crystal	system	method	remark	result
amorphous In-Ga-Zn oxide (In:Ga:Zn = 1:4:1)	Ga atom (neighbours O at 1.90, 1.90, 1.94, 1.95 and 1.95 Å; nearest metal Ga at 2.89 Å; 4.53 Å from the defect) at an O vacancy (charge +1; the missing O was bonded to 1 In, 2 Ga and 1 Zn; nearest metals Ga at 1.7 Å, Zn at 2.0 Å, Ga at 2.3 Å, In at 2.4 Å and Ga at 3.5 Å)	HSE06 on r2SCAN geometries	not checked against measurements; a learned potential made the glass; this method's Ga and In couplings were 30 to 70% too small in two measured radicals; the isotropic part lacks core polarization; this form is never the stable one in HSE06	isotropic ⁶⁹Ga hyperfine interaction A_iso 51.5 MHz; ⁶⁹Ga principal HFCC (smallest in magnitude) 49.1 MHz; intermediate-magnitude principal value of the ⁶⁹Ga hyperfine tensor 49.3 MHz; ⁶⁹Ga hyperfine tensor eigenvalue of greatest magnitude 56.2 MHz
Mo((CH3)3CN)(N(CH3)2)2 adsorbed on Mo(110)	-	rev-vdW-DF2	-	Bader net charge Q_ads -0.77 e; work-function difference between the surface with and without the adsorbate, one adsorbate per 1.75 nm² -1.02 eV; highest harmonic vibrational frequency of the adsorbate 3022 cm^-1